Simulation summary

According to PET-OMat-S (machine-learned potential), AgZn₂BO₄ [I4̄2m, No. 121] has a single-crystal elastic constant C44 of 55.90 GPa, a polycrystalline Poisson's ratio ν (Hill average) of 0.357, a speed of sound (longitudinal, polycrystalline) of 5.817 km/s, a v_t (polycrystal) of 2.743 km/s and a θ_D from the mean sound velocity of 415.5 K. At the PBEsol level, InAl₂NAs₂ [P3m1, No. 156] shows a single-crystal elastic constant C44 of 31.61 GPa, a polycrystalline Poisson's ratio ν (Hill average) of 0.304, a theoretical Vickers hardness (H_v, empirical model) of 5.629 GPa, a speed of sound (longitudinal, polycrystalline) of 5.370 km/s, a v_t (polycrystal) of 2.850 km/s and a θ_D from the mean sound velocity of 349.0 K. At the PET-OMat-S (machine-learned potential) level, beryllium silver tin telluride (BeAg₂SnTe₄) [I4̄2m, No. 121] shows a single-crystal elastic constant C44 of 20.99 GPa, a polycrystalline Poisson's ratio ν (Hill average) of 0.331, a speed of sound (longitudinal, polycrystalline) of 3.296 km/s, a v_t (polycrystal) of 1.656 km/s and a θ_D from the mean sound velocity of 176.0 K. According to PET-OMat-S (machine-learned potential), intermetallic Y₂ZrRh₃ [P3̄m1, No. 164] has a single-crystal elastic constant C44 of 35.24 GPa, a polycrystalline Poisson's ratio ν (Hill average) of 0.366, a speed of sound (longitudinal, polycrystalline) of 4.521 km/s, a v_t (polycrystal) of 2.078 km/s and a θ_D from the mean sound velocity of 259.4 K. At the WC level, scandium palladium arsenide (ScPdAs) [F4̄3m, No. 216] shows a single-crystal elastic constant C44 of 59.44 GPa, a polycrystalline Poisson's ratio ν (Hill average) of 0.341, a speed of sound (longitudinal, polycrystalline) of 5.120 km/s, a v_t (polycrystal) of 2.514 km/s and a θ_D from the mean sound velocity of 317.3 K. At the PET-MAD-S 1.6 (machine-learned potential) level, beryllium mercury lead arsenide (BeHgPb₂As₄) [I4̄2m, No. 121] shows a single-crystal elastic constant C44 of 35.03 GPa, a polycrystalline Poisson's ratio ν (Hill average) of 0.283, a speed of sound (longitudinal, polycrystalline) of 3.549 km/s, a v_t (polycrystal) of 1.951 km/s and a θ_D from the mean sound velocity of 217.1 K. At the PET-MAD-S 1.6 (machine-learned potential) level, Ga₅AsSb₄ [I4̄m2, No. 119] shows a single-crystal elastic constant C44 of 41.51 GPa, a polycrystalline Poisson's ratio ν (Hill average) of 0.244, a theoretical Vickers hardness (H_v, empirical model) of 4.819 GPa, a speed of sound (longitudinal, polycrystalline) of 4.148 km/s, a v_t (polycrystal) of 2.415 km/s and a θ_D from the mean sound velocity of 263.8 K. At the PET-OMat-S (machine-learned potential) level, intermetallic HfZrPdZn [P4mm, No. 99] shows a single-crystal elastic constant C44 of 46.04 GPa, a polycrystalline Poisson's ratio ν (Hill average) of 0.366, a speed of sound (longitudinal, polycrystalline) of 4.008 km/s, a v_t (polycrystal) of 1.844 km/s and a θ_D from the mean sound velocity of 233.9 K. At the PET-OMat-S (machine-learned potential) level, lutetium thallium indium chloride (LuTl₂InCl₆) [R3, No. 146] shows a single-crystal elastic constant C44 of 5.52 GPa, a polycrystalline Poisson's ratio ν (Hill average) of 0.372, a speed of sound (longitudinal, polycrystalline) of 2.135 km/s, a v_t (polycrystal) of 0.964 km/s and a θ_D from the mean sound velocity of 99.37 K. At the Stillinger-Weber (force field) level, Cd₂ZnS₂Te [I4̄m2, No. 119] shows a single-crystal elastic constant C44 of 25.00 GPa, a polycrystalline Poisson's ratio ν (Hill average) of 0.327, a speed of sound (longitudinal, polycrystalline) of 4.293 km/s, a v_t (polycrystal) of 2.176 km/s and a θ_D from the mean sound velocity of 246.4 K. According to PET-OMAD-S (machine-learned potential), intermetallic Y₂ScCu₃ [P4/mmm, No. 123] has a single-crystal elastic constant C44 of 38.77 GPa, a polycrystalline Poisson's ratio ν (Hill average) of 0.301, a speed of sound (longitudinal, polycrystalline) of 4.537 km/s, a v_t (polycrystal) of 2.419 km/s and a θ_D from the mean sound velocity of 302.4 K. At the PET-MAD-S 1.6 (machine-learned potential) level, titanium tantalum silver carbide (TiTaAgC) [R3m, No. 160] shows a single-crystal elastic constant C44 of 23.96 GPa, a polycrystalline Poisson's ratio ν (Hill average) of 0.358, a speed of sound (longitudinal, polycrystalline) of 4.645 km/s, a v_t (polycrystal) of 2.182 km/s and a θ_D from the mean sound velocity of 300.6 K. At the PET-OMat-S (machine-learned potential) level, gold indium bismuth antimonide (Au₂In₂BiSb) [P4̄m2, No. 115] shows a single-crystal elastic constant C44 of 6.19 GPa, a polycrystalline Poisson's ratio ν (Hill average) of 0.439, a speed of sound (longitudinal, polycrystalline) of 2.683 km/s, a v_t (polycrystal) of 0.886 km/s and a θ_D from the mean sound velocity of 100.5 K. At the PET-OMAD-S+D3(BJ) (machine-learned potential) level, Al4NPAs2 [I-4] shows a single-crystal elastic constant C44 of 61.22 GPa, a polycrystalline Poisson's ratio ν (Hill average) of 0.302, a theoretical Vickers hardness (H_v, empirical model) of 6.873 GPa, a speed of sound (longitudinal, polycrystalline) of 6.753 km/s, a v_t (polycrystal) of 3.595 km/s and a θ_D from the mean sound velocity of 457.7 K. According to Stillinger-Weber (force field), Zn₄S₂SeTe [P4̄m2, No. 115] has a single-crystal elastic constant C44 of 40.72 GPa, a polycrystalline Poisson's ratio ν (Hill average) of 0.328, a speed of sound (longitudinal, polycrystalline) of 5.343 km/s, a v_t (polycrystal) of 2.704 km/s and a θ_D from the mean sound velocity of 317.5 K. At the MACE-MPA-0 (machine-learned potential) level, Sc4TiC4 [I4/m] shows a single-crystal elastic constant C44 of 73.42 GPa, a polycrystalline Poisson's ratio ν (Hill average) of 0.238, a speed of sound (longitudinal, polycrystalline) of 8.098 km/s, a v_t (polycrystal) of 4.749 km/s and a θ_D from the mean sound velocity of 654.4 K.